{"formula": "InGaTe2", "sg": "P-6m2", "xc": "LDA", "remark": "doubtful: the gap is so narrow that the bands may be crossed or inverted", "calculated band gap [eV]": 0.06}
{"formula": "PrBi2O4I", "sg": "P4/mmm, no. 123", "case": "+1% uniaxial strain along [100], other dimensions held", "xc": "PBEsol", "density of states within about 0.2 eV of the Fermi level [states/eV per atom]": 1.050, "spin polarisation near the Fermi level [%]": 96.93, "largest spin moment on one atom [μB]": 1.795, "energy relative to the unstrained cell [meV/atom]": 0.926, "uniaxial stress, positive in tension [GPa]": 1.532}
{"formula": "ordered Sn2.5Ge0.5C2", "sg": "Imm2, no. 44", "xc": "LDA", "formation energy [eV per atom]": 0.81}
{"formula": "CrRuPt2Cd2", "sg": "R3m, no. 160", "xc": "r2SCAN", "remark": "doubtful: it includes the strain energy of another functional's geometry", "formation energy [eV per atom]": 0.21}